Q: What does r2SCAN+rVV10 give for AlBAs2 (Cmm2)?
A: The density of electronic states g(E) within roughly 0.2 eV on either side of the Fermi level is 0.059 states/eV per atom.

Task: estimate the LDA result for VSnSeTe3 (P3m1).
Answer: density of electronic states g(E) within roughly 0.2 eV on either side of the Fermi level 0.627 states/eV per atom, electron spin polarization in an energy window around E_F -6.91 % and largest atomic spin magnetic moment 0.804 Bohr magnetons

Task: estimate the vdW-DF2 result for Nb2TaTi2N5 (C2/m) (+1% biaxial strain in the (010) plane).
Answer: density of electronic states g(E) within roughly 0.2 eV on either side of the Fermi level 0.440 states/eV per atom

Q: What does PBE give for Ni2Si (Fm-3m) (on the lattice of Pd2Si)?
A: The density of electronic states g(E) within roughly 0.2 eV on either side of the Fermi level is 0.867 states/eV per atom, the average electron speed at the Fermi level is 3.867 10⁵ m/s, the second-order elastic constant C11 is 40.76 GPa, the second-order elastic constant C12 is 51.46 GPa, the second-order elastic constant C44 is 34.57 GPa and the largest atomic spin magnetic moment is 0.000 Bohr magnetons.

Task: estimate the PBEsol result for ordered PdGe0.5Si0.5 (Pmn21) (-1% biaxial strain in the (100) plane).
Answer: density of electronic states g(E) within roughly 0.2 eV on either side of the Fermi level 0.237 states/eV per atom, energy difference ΔE with respect to the unstrained lattice 0.566 meV per atom and mean in-plane stress σ_∥ (positive = tensile) -0.896 GPa

Q: What does r2SCAN give for In4NP2Sb (P-4m2) (+2.25% shear strain between [001] and [100]) (remark: doubtful)?
A: The density of electronic states g(E) within roughly 0.2 eV on either side of the Fermi level is 0.031 states/eV per atom.

Task: estimate the PBE result for WHfN2 (P-6m2).
Answer: density of electronic states g(E) within roughly 0.2 eV on either side of the Fermi level 0.324 states/eV per atom

Task: estimate the PBEsol result for Ag4AsF (R-3m) (at 10 GPa).
Answer: density of electronic states g(E) within roughly 0.2 eV on either side of the Fermi level 0.163 states/eV per atom

Task: estimate the PBE+SOC result for MoGe3 (Pm-3n).
Answer: density of electronic states g(E) within roughly 0.2 eV on either side of the Fermi level 0.548 states/eV per atom

Q: What does revPBE give for AuLi3 (Fm-3m)?
A: The density of electronic states g(E) within roughly 0.2 eV on either side of the Fermi level is 0.334 states/eV per atom, the average electron speed at the Fermi level is 7.266 10⁵ m/s, the G_H is 11.54 GPa, the isotropic Young's modulus in the Voigt–Reuss–Hill (VRH) scheme is 31.30 GPa, the second-order elastic constant C11 is 39.61 GPa and the second-order elastic constant C12 is 34.67 GPa.

Task: estimate the MS2 result for WNb (R-3m).
Answer: density of electronic states g(E) within roughly 0.2 eV on either side of the Fermi level 1.137 states/eV per atom and average electron speed at the Fermi level 4.919 10⁵ m/s

Task: estimate the PBEsol result for ordered Hf0.25Ti0.75N (Pm-3m) (on the lattice of Ti3CrN4).
Answer: density of electronic states g(E) within roughly 0.2 eV on either side of the Fermi level 0.358 states/eV per atom

Task: estimate the LDA result for fcc W.
Answer: density of electronic states g(E) within roughly 0.2 eV on either side of the Fermi level 1.308 states/eV per atom and average electron speed at the Fermi level 4.709 10⁵ m/s

Task: estimate the PBE result for FeNbS4 (P-6m2).
Answer: density of electronic states g(E) within roughly 0.2 eV on either side of the Fermi level 0.683 states/eV per atom, electron spin polarization in an energy window around E_F -18.07 % and largest atomic spin magnetic moment 1.754 Bohr magnetons

Q: What does PBE+D3(BJ) give for ordered In2S1.5Te1.5 (Immm) (at 2 GPa)?
A: The density of electronic states g(E) within roughly 0.2 eV on either side of the Fermi level is 0.436 states/eV per atom.

Q: What does PBEsol give for ZrTiN2 (P4/mmm)?
A: The density of electronic states g(E) within roughly 0.2 eV on either side of the Fermi level is 0.399 states/eV per atom.